{"formula": "amorphous Ta2O5 with 4.7 OH per nm²", "case": "reaction [C2H5O]* + Ru(EtCp)2 → EtCp* + [C2H5O]Ru(EtCp) (Ru(EtCp)2 = bis(ethylcyclopentadienyl)ruthenium) at a full inhibitor layer of ethanol (bound by EtOH + OH* → C2H5O* + H2O; 4.7 per nm²), less one molecule per cell,, 1.27 nm² cell, gas at 10 Pa", "xc": "transition-state theory on optB88-vdW//r²SCAN+rVV10", "remark": "not checked against measurements; no saddle was found; one patch of a glass that a learned potential made; the products lie above the transition state; the slab has a lower form; with estimated vibrations", "lg(r_net / s⁻¹) per site, competing pathways excluded, T = 150 °C": -25.3, "lg(r_net / s⁻¹) per site, competing pathways excluded, T = 250 °C": -19.8, "lg(r_net / s⁻¹) per site, competing pathways excluded, T = 350 °C": -16.1}
{"formula": "reaction Ti(CH3CH(CH2)CH3)Cl3* → Ti(CH3C(CH2)CH3)Cl3* + H* on Al-terminated γ-TiAl(110)", "xc": "rev-vdW-DF2", "remark": "this method puts whole depositions too far uphill", "reaction energy with each species adsorbed separately [eV]": 0.16}
{"formula": "atomically adsorbed chlorine on the Si termination of tetragonal MoSi2(112) after preadsorption of 4.8 Si atoms per nm²", "case": "in-plane cell area 1.24 nm²", "xc": "rev-vdW-DF2", "remark": "an adsorbed state may be short-lived", "q_ads (Bader) [e]": -0.74, "adsorption-induced work function change [eV]": 0.14, "ω_max of the adsorbate (harmonic) [cm-1]": 301}
{"formula": "H-loss channel forming SiFBr⁻ in DEA to gaseous SiHFBr", "xc": "CCSD(T)//ωB97X-D3(BJ)", "remark": "not checked against measurements", "thermochemical threshold Eth(0 K) [eV]": 0.97}
{"formula": "single-silanol-terminated (101) surface of α-cristobalite SiO2 with a hydroxyl density of 4.9 nm⁻²", "case": "etch step (*O)3SiF + H2O(g) + H2O(g) → (*O)2SiF(OH) + *OH + H2O(g) (H2O breaking the Si-O back bond, with a second H2O as the proton's relay), simulation cell of 1.63 nm²", "xc": "r²SCAN+rVV10", "remark": "charges from the smooth valence density", "partial charge (Bader) on the reacting silicon at the transition state [e]": 3.26}
{"formula": "clean TiN(100)", "case": "surface Ti atom (bonded to 5 N, and to N of the adsorbate; 0.2 Å above the adsorbate-free surface's top heavy atom) beside the adsorbed product of the step Hf(NMe2)4 → Hf(NMe2)3* + NMe2*, surface concentration Γ = 0.86 nm⁻²", "xc": "PBEsol ΔSCF on r²SCAN+rVV10 geometries", "remark": "its lab check passed, but had no case like this; the program warned about the relaxation's electronic state; the product may have lower forms", "Ti 2p3/2 binding energy shift relative to the substrate peak [eV]": 0.40}
{"formula": "gaseous SnHCl3⁻", "case": "doublet, anion of: trichlorohydridotin", "xc": "ωB97X-D3(BJ)", "Sn–H distance [Å]": 1.728, "shortest center-to-ligand Sn-Cl distance [Å]": 2.484, "longest Sn–Cl distance from the central atom to a ligand [Å]": 2.503, "minimum Cl-Sn-Cl angle [°]": 117, "max. bond angle Cl-Sn-Cl [°]": 122, "smallest Cl–Sn–H bond angle [°]": 95}
{"formula": "N2 on Te's site in free-standing monolayer 2H-MoTe2", "xc": "rev-vdW-DF2", "most stable charge state for EF at midgap [e]": 0.00}
{"formula": "amorphous HfO2 surface with OH at an areal density of 6.7 nm⁻²", "case": "F atom (bonded to W, and to Hf of the surface) of intact adsorbed WF6, surface concentration Γ = 0.84 nm⁻²", "xc": "r²SCAN ΔSCF on r²SCAN+rVV10 geometries", "remark": "its lab check passed, but had no case like this; one small patch, and a learned potential made the glass; partly dissociated, with a bond stretched by over 18%; a bond of the surface opens", "F 1s core-electron binding energy (CEBE) from the adsorbate-free substrate's vacuum level on a scale anchored to one measured line [eV]": 689.38}
{"formula": "gas-phase reaction MoF4 + H2 → MoHF3 + HF", "xc": "transition-state theory on PBE0-D3(BJ)", "remark": "not checked against measurements; oxidative addition wasn't searched", "log10 of the pseudo-first-order rate constant in s⁻¹ at 100 Pa of co-reactant and 200 °C": -8.7, "log10 of the pseudo-first-order rate constant in s⁻¹ at 100 Pa of co-reactant and 300 °C": -6.4, "log10 of the pseudo-first-order rate constant in s⁻¹ at 100 Pa of co-reactant and 400 °C": -4.7}
{"formula": "gas-phase reaction Nb(NtBu)(OtBu)3 → Nb(NtBu)(OH)(OtBu)2 + Me2C=CH2", "xc": "PBE0-D3(BJ)", "remark": "not checked against measurements", "heat of reaction at 298 K (ΔH, negative if exothermic) [kJ mol⁻¹]": 82.7, "ΔS of reaction at T = 298 K and p = 1 bar [J/(mol K)]": 202}
{"formula": "InGaZnO4", "sg": "P2/m", "case": "Ga on Zn's site next to a vacancy of Zn, Ga and Zn ordered in rows, charge 0, spin 1/2, about Cs symmetry, nucleus: In with 6 O at 2.13 to 2.24 Å, 2.22 Å from the atom with the most spin, mean of 2 alike", "xc": "r²SCAN on HSE06 geometries", "remark": "this charge is never the stable one; the isotropic part lacks core polarization", "A_iso(¹¹⁵In) [MHz]": -174, "axial hyperfine parameter b for indium-115 (with A∥ = a + 2b) [MHz]": 1.22}
{"formula": "amorphous In-Ga-Zn-O (In:Ga:Zn = 4:1:1)", "case": "In atom (bonded to 6 O and 1 H; to 6 O without the defect; 2.04 Å from the defect) at interstitial H (charge -1; as H on metal; nearest metals In at 1.9 Å, In at 2.0 Å, Ga at 2.8 Å, In at 3.0 Å and In at 3.1 Å)", "xc": "HSE06 on r²SCAN geometries", "remark": "such values missed their lab check, which had only other elements; a learned potential made the glass; usually not the lowest form at this charge; the sign means little, as η is near 1", "C_Q(¹¹⁵In) [MHz]": 194}
{"formula": "reaction CH4(g) → CH3(g) + H(g)", "xc": "B2GP-PLYP-D3(BJ)//ωB97X-D3(BJ)", "remark": "not checked against measurements", "D_0 [eV]": 4.36}
{"formula": "polar orthorhombic (Pca21) Hf0.5Zr0.5O2 with Y on 6.25% of the cation sites and compensating vacancies on 1.56% of the O sites", "case": "(001) film at -1% biaxial strain, one quasi-random Hf15Zr15Y2O63 cell, single domain, axis 1 the long one and 3 along the polarization as counted from fluorite", "xc": "r²SCAN+rVV10", "remark": "not checked against measurements", "C44 [GPa]": 89, "C55 [GPa]": 88, "C66 [GPa]": 127}
{"formula": "gas-phase ligand exchange between NbCl5 and AlH3 to form NbHCl4 and AlH2Cl", "xc": "PW6B95-D3(BJ)//ωB97X-D3(BJ)", "remark": "not checked against measurements", "heat of reaction ΔH at 298 K [kJ mol⁻¹]": -58.2}
{"formula": "MgO (magnesium oxide)", "case": "vacant Mg site paired with a Sn-for-Mg substitution (VMg–SnMg), in the lowest-energy configuration along its migration path", "xc": "r²SCAN", "remark": "not checked against measurements", "relaxation volume in charge state 0 [Å³]": 6.3}
{"formula": "zirconium thallium carbide MAX phase", "case": "at the r2SCAN equilibrium geometry", "xc": "PBEsol + Boltzmann transport with a constant mean free path", "remark": "the same calculation in r2SCAN missed its lab check; so anisotropic that a polycrystal's value can lie far from the mean", "nH(295 K) from the magnitude of the mean Hall coefficient [×10²² cm⁻³]": 0.665, "ratio of Hall mobility to mean free path (in nm) at 295 K [cm2/V·s]": 4.33}
{"formula": "lone aluminum adatom on suspended monolayer 1H-MoSe2 with one Mo and three of its coordinating Se atoms missing, cut from the upper surface", "case": "as adsorbed, bottom-side approach", "xc": "r²SCAN+rVV10", "remark": "this method missed its lab check", "Δz from the sheet mid-plane (positive upward) [Å]": -1.13}
{"formula": "gas-phase addition TS for OsO4 + H2O → OsO3(OH)2", "case": "singlet pathway", "xc": "ωB97X-D3(BJ)", "length of the breaking H–O bond [Å]": 1.32, "Mayer bond order (MBO) of the H–O bond being broken": 0.37, "forming Os–O bond length [Å]": 2.16, "MBO of the forming Os–O bond": 0.56, "forming H–O bond length [Å]": 1.13, "MBO of the forming H–O bond": 0.59}
{"formula": "a polycrystalline MnP-type NiSi interconnect line with a 1 nm nonconducting liner", "case": "trench twice as deep as wide, 295 K, diffuse walls, no grain boundaries", "xc": "LAK + a Boltzmann-Landauer line model", "remark": "not checked against measurements; some of the line model's inputs missed their lab checks", "R/L at 12 nm trench width [Ω/μm]": 835}
{"formula": "amorphous In-Ga-Zn-O (In:Ga:Zn = 2:3:1)", "case": "H atom (of a hydroxyl; nearest O at 0.983 and 1.90 Å; its O has Ga at 1.91 Å (which has 4 O), Ga at 1.98 Å (5 O), In at 2.50 Å (6 O)) at interstitial H (charge +1; as a hydroxyl; nearest metals Ga at 2.4 Å, Ga at 2.5 Å, Ga at 2.8 Å, Ga at 2.8 Å and In at 3.2 Å)", "xc": "HSE06 on r²SCAN geometries", "remark": "such values missed their lab check, which had only other elements; a learned potential made the glass", "²H NMR quadrupolar coupling parameter C_Q [MHz]": 0.238, "electric field gradient asymmetry parameter": 0.09}
{"formula": "amorphous MoO3 with 4.1 OH/nm² (model of the native oxide on Mo)", "case": "butanal adsorbed, A = 1.46 nm² per cell", "xc": "transition-state theory on rev-vdW-DF2//r²SCAN+rVV10", "remark": "not checked against measurements; one patch of a glass that a learned potential made", "Arrhenius Ea for molecular desorption at 250 °C [eV]": 0.85, "log10 of the rate coefficient for molecular desorption in s⁻¹ at 150 °C": 7.4, "log10 of the rate coefficient for molecular desorption in s⁻¹ at 250 °C": 9.3, "log10 of the rate coefficient for molecular desorption in s⁻¹ at 350 °C": 10.6, "log10 of the rate coefficient for molecular desorption in s⁻¹ at 450 °C": 11.5}
{"formula": "Al-for-In substitution with H introduced near the bixbyite In2O3(001)/amorphous Al2O3 heterointerface", "case": "site in bixbyite In2O3, depth 6.6 Å, origin at interface 1", "xc": "r²SCAN", "remark": "one site in one model; not checked against measurements", "Eb(H) (isolated-atom reference, EF = EV of bixbyite In2O3, positive if bound) [eV]": 4.17, "E_bind(H) (isolated-atom reference, exothermic positive, EF at midgap of bixbyite In2O3) [eV]": 3.66, "Eb vs. free H atom (EF = Ec of bixbyite In2O3, > 0 if bound) [eV]": 2.83}
{"formula": "Hf0.5Zr0.5O2:Mg (Pca2₁, 3.12% cation-site substitution, 1.56% of O sites vacant for charge balance)", "case": "-2% biaxially strained (001) film, disorder represented by a single Zr16Hf15MgO63 SQS, concerted polarization flip, polar and spacer layers exchanging roles", "xc": "DFT-LDA", "remark": "the same calculation in r2SCAN+rVV10 missed its lab check; real films switch at far lower fields", "theoretical intrinsic coercivity from the steepest slope of the polarization-reversal path, forward [MV/cm]": 10.2, "Ec (intrinsic, max. path slope, backward) [MV/cm]": 9.1}
{"formula": "an isolated pair of neutral Na and Pb atoms", "case": "lowest electronic state found", "xc": "scalar-relativistic r²SCAN", "highest occupied molecular orbital energy at a separation of 0.25 Å [eV]": -2.84, "highest occupied molecular orbital energy at a separation of 0.3 Å [eV]": -3.69, "highest occupied molecular orbital energy at a separation of 0.35 Å [eV]": -5.57, "highest occupied molecular orbital energy at a separation of 0.4 Å [eV]": -6.10, "highest occupied molecular orbital energy at a separation of 0.45 Å [eV]": -6.22, "highest occupied molecular orbital energy at a separation of 0.5 Å [eV]": -6.26}
{"formula": "reaction Ru(tmm)* → Ru(CH2C(CH)CH2)* + H* on Ru(10-15)", "case": "tmm: trimethylenemethane", "xc": "harmonic transition-state theory on r²SCAN+rVV10//rev-vdW-DF2", "remark": "the same calculation in rev-vdW-DF2 missed its lab check on barriers", "log10 of the forward rate coefficient in s⁻¹ at 200 °C": 7.5, "log10 of the forward rate coefficient in s⁻¹ at 300 °C": 8.4, "log10 of the forward rate coefficient in s⁻¹ at 400 °C": 9.0, "common logarithm of the rate constant of the back reaction in s⁻¹ per site, at 300 °C and unit coverages": 5.7}
{"formula": "amorphous In-Ga-Zn oxide (In:Ga:Zn = 3:1:1)", "case": "In atom (bonded to 6 O; 3.16 Å from the defect) at an O vacancy holding one H (charge +1; as H on metal; the missing O was bonded to 2 In and 1 Ga; nearest metals Ga at 1.6 Å, In at 2.2 Å, In at 2.6 Å, In at 3.2 Å and In at 3.6 Å)", "xc": "HSE06 on r²SCAN geometries", "remark": "such values missed their lab check, which had only other elements; a learned potential made the glass", "C_Q(¹¹⁵In) [MHz]": 160}
{"formula": "rutile-type TiO2 with 2 substitutional Y on the Ti sublattice and 1 vacancy on the O sublattice per 8-formula-unit cell", "case": "(110) layer lattice-matched by strain to IrO2, lowest in energy of the arrangements tried, Cm space group", "xc": "GGA-PBEsol", "remark": "not checked against measurements; the rutile cell is partly reconstructed; for one orientation of the dopants", "lowest zone-centre optical mode frequency (23-atom cell, LO–TO splitting neglected) [cm-1]": 53, "maximum zone-center optical frequency ω_max for the 23-atom cell excluding LO-TO splitting [cm-1]": 851}
{"formula": "BaTiO3 (perovskite)", "case": "coherent (111) epilayer on SrRuO3 substrate, SG R3m", "xc": "GGA-PBEsol", "remark": "not checked against measurements", "lowest zone-centre optical mode frequency (20-atom cell, LO–TO splitting neglected) [cm-1]": 105, "maximum zone-center optical frequency ω_max for the 20-atom cell excluding LO-TO splitting [cm-1]": 791}
{"formula": "CH2C(O)CHCC* on Si-terminated CoSi2(111)", "xc": "rev-vdW-DF2", "shortest adsorbate-to-substrate C–Si bond distance [Å]": 1.79, "shortest adsorbate-to-substrate C–Co bond distance [Å]": 2.02, "shortest adsorbate-to-substrate O–Si bond distance [Å]": 1.78, "shortest adsorbate-to-substrate O–Co bond distance [Å]": 2.04, "longest C-C bond length in the adsorbate [Å]": 1.47, "length of the longest C-H bond within the adsorbed species [Å]": 1.10}
{"formula": "fcc Rh symmetric tilt Σ5 (310)/[001] GB with C solute", "case": "most stable interstitial site, solute coverage of 1 atom per 0.91 nm²", "xc": "r²SCAN", "remark": "this method missed its lab check", "solute binding energy relative to an interstitial site in bulk Rh, negative if bound [eV]": -0.87}